Within DFT-PBEsol, the Au4 Cu2 Zn3(010) surface in C2/m (7.6 Å thick layer) (remark: doubtful) is found to have a density of states within about 0.2 eV of the Fermi level of 0.336 states/eV per atom.

The (110) surface of LaScZn2 in P4/mmm (7.3 Å film) was studied in r2SCAN+SOC, where its work function equals 3.35 eV.